Calculated properties

| Formula | System | Method | Zero-point correction to the activation barrier (from the adsorbed state) [eV] | Zero-point correction to the transition-state energy (relative to the separated reactants) [eV] | Zero-point correction to the adsorption energy before reaction [eV] | Zero-point correction to the reaction energy (from the separated reactants to the separated products) [eV] |
|---|---|---|---|---|---|---|
| OH-terminated α-cristobalite SiO2(101), 4.9 single SiOH/nm² | reaction O-MoCl4* + SiH4 → O-MoHCl3* + SiH3Cl (ligand swap with a co-reactant; following O-H* + MoCl5 → O-MoCl4* + HCl; the grafted Mo is bonded to one O of the surface), periodic surface cell, 1.63 nm² | r²SCAN+rVV10 | 0.01 | 0.07 | 0.06 | 0.04 |
| Si(100)-(2×1), with one F on each dimer atom | etch step (*Si)SiF3 + HF(g) → *SiH + SiF4(g) (HF breaking the last Si-Si back bond; once the site has reacted with 2 F2), 1.18 nm² cell | r²SCAN+rVV10 | -0.10 | -0.04 | 0.07 | 0.01 |